Computed values

Calculations on [Au(SO$_4$)(H$_2$O)]- (solvent: water) (linear, singlet, ligand bound by 1 sulfuryl O; ligand, in any protonation state: sulfate) with B3LYP-D4/C-PCM with 12 explicit outer waters yield a mean bond length from Au to the ligand's sulfuryl O of 2.053 Å, an average Au–OH₂ bond length of 2.057 Å, a n$_{HB}$ donated to outer-shell waters of 2 and a number of H-bonds accepted by the solute from the outer waters of 9.